Computed values

* MnFePd3Ni3 in P-4m2: LDA net magnetization 1.17 μB per atom
* CuIn2Al3O8 in #8, +1.6% biaxial strain in the (001) plane, other dimensions held: PBE net magnetization 0.01 μB per atom
* MnFeNi6 in Cmmm, +3% biaxial strain in the (001) plane, other dimensions held: PBEsol net magnetization 1.25 μB per atom
* HfZrVN3 in #107: PBEsol (remark: doubtful) net magnetization 0.15 μB per atom
* MnFePt6 in P4/mmm, +1.5% biaxial strain in the (100) plane: PBEsol net magnetization 1.08 μB per atom
* RuFeO3 in #160: vdW-DF-C09 net magnetization 0.00 μB per atom
* Sr2TiCrTe6 in #164: RPBE net magnetization 0.27 μB per atom
* MnSe in #194, at 16 GPa: PBEsol (remark: not the ground state) net magnetization 1.01 μB per atom
* CdMnTe2 in Cm, -1.5% biaxial strain in the (001) plane: PBEsol net magnetization 0.00 μB per atom
* K2Mn2O3 in #14, -1.5% biaxial strain in the (100) plane: PBE net magnetization 1.43 μB per atom
* CoPdPt in #107, on the lattice of CoPdNi: PBE net magnetization 0.85 μB per atom
* B2 CoFe in Pm-3m, +3% uniaxial strain along [111], other dimensions held: WC net magnetization 2.24 μB per atom; vs experimental value: unstrained CoFe (CuZn type, Pm-3m): saturation moment per atom 2.35 μB (0 K, ordered state)